DFT results

- Sb₂SSeTe (Pm): PBEsol+D3(BJ) (remark: doubtful: it includes the strain energy of another functional's geometry) ΔH_f -0.24 eV/atom